Simulation summary

formula  space group  case  theory  remark  result
wurtzite GaN with 4.17% Zn and 4.17% Sn on the cation sublattice  -  zero stress, one Ga44Zn2Sn2N48 special quasirandom structure (SQS)  r2SCAN  not checked against measurements  c-axis longitudinal speed of sound under open-circuit conditions 7.96 km s⁻¹
otherwise clean GaAs(001)-β2(2×4) surface  -  reaction AsH2* + H* → AsH* + H2(g) (elimination from an adsorbed fragment; the group's H leaves with the other site's H) at a threefold atom at the trench's edge and the dimer atom that it bears (Ga-AsH2 and As-H), surface cell area 2.55 nm²  r2SCAN+rVV10  not checked against measurements; the path's product lies well above the lowest  reverse barrier height with respect to the products in their adsorbed state 0.17 eV
OH-covered monoclinic HfO2(-111) (2.3 terminal OH nm⁻², 2.3 bridging OH nm⁻²)  -  band of the antisymmetric Mo-C stretch of C bonded to Mo and O (mixed with the skeletal bend at Hf bonded to seven O; the higher in wavenumber of 2 such; 2 modes per cell) at the reacting site after the step Mo(CO)6 → Mo(CO)5* + CO, 1.3 nm² supercell  rev-vdW-DF2  the product may have lower forms  d_avg of the bonds involved in the stretching mode 1.996 angstrom
gas-phase reaction SiF3(NHMe) → SiHF3 + HN=CH2  -  -  transition-state theory on ωB97M(2)//PBE0-D3(BJ)  not checked against measurements  log10(k∞/s⁻¹) at 200 °C -25.8; log10(k∞/s⁻¹) at 300 °C -19.1; log10(k∞/s⁻¹) at 400 °C -14.3
the gas-phase dissociation AlMe(nPr) → AlMe + nPr  -  -  PBE0-D3(BJ)//ωB97X-D3(BJ)  not checked against measurements  bond dissociation energy at 0 K 1.73 eV
V_O in Pt(111)/a-SiO2/Pt(111)  -  in amorphous SiO2, 3.8 Å from the outermost electrode layer at interface 1, site with 2 Si nearest neighbours, areal density 9.9×10¹³ cm⁻²  LAK  one site in one model; includes a wider rearrangement of the stack; run without spin; not checked against measurements  E_f(EF,electrode) relative to molecular O2 4.91 eV; gettering energy of this site's O into interior interstitial sites of the electrode (negative = favorable) 5.46 eV; relocation energy of oxygen from this site to the nearest interface (negative if favorable) 3.32 eV
amorphous mixed oxide of indium, gallium and zinc in the atomic proportions 4:2:3  -  O atom (bonded to 3 In and 1 Zn at 2.03 to 2.31 Å), quenched, defect-free, sample ID 1  LAK on r2SCAN geometries  such values missed their lab check; a learned potential made the glass  C_Q(¹⁷O) 2.48 MHz
SiH3F adsorbed on Co/Si-terminated CoSi(100)  -  -  r2SCAN+rVV10//rev-vdW-DF2  the same calculation in rev-vdW-DF2 missed its lab check on binding energies; some starts fell apart, so it may be short-lived; the slab's lower magnetic state isn't used  G_ads (harmonic), 10 Pa, 200 °C -0.21 eV; G_ads (harmonic), 10 Pa, 300 °C 0.02 eV; G_ads (harmonic), 10 Pa, 400 °C 0.25 eV
aluminum antimonide (AlSb)  -  tin dopant on an antimony site, under the most favourable growth conditions for the dopant, Δμ_Sn = 0 eV and Δμ_Sb = -0.48 eV relative to the elemental phases  r2SCAN+rVV10 with HSE06 band edges  not checked against measurements  defect formation energy at the valence band maximum (q = 0) 1.11 eV; defect formation energy at the valence band maximum (q = -1) 1.39 eV; formation energy with the Fermi level at midgap 0.51 eV
RuAl  Pm-3m  Mn migration by the vacancy mechanism, on Ru's site, paired with a vacancy of Ru, rich limits set by the pure elements or spontaneous vacancies, ignoring other compounds  RPBE on r2SCAN geometries  the same calculation in r2SCAN missed its lab check; an upper bound; diffusion in real samples may be far faster  Ea for diffusion, equilibrium cv, Ru-rich 3.68 eV; Ea for diffusion, equilibrium cv, Al-rich 2.41 eV
HfO2 on In-terminated InAs(001)  -  Hf atom (bonded to 7 O at 1.98 to 2.21 Å; 5.9 Å into the amorphous HfO2 from the interface) in a stack  PBEsol ΔSCF on HSE06 geometries  atoms' shifts narrowly missed their lab check; one small model of the interface; the frozen core made Hf's shifts 21% too large in test molecules  Hf 4f XPS peak shift towards higher binding energy from the average position inside the amorphous HfO2 -0.01 eV; initial-state shift ΔEB of the Hf 4f level relative to its mean in the interior of the amorphous HfO2 -0.02 eV; core-hole screening contribution to the Hf 4f shift with respect to the average line in the interior of the amorphous HfO2 0.01 eV
gas-phase dissociative electron attachment e⁻ + AlMe(vinyl) → Al(vinyl) + CH3⁻  -  -  r2SCAN-D4//ωB97X-D3(BJ)  not checked against measurements  thermodynamic threshold energy at 0 K 2.12 eV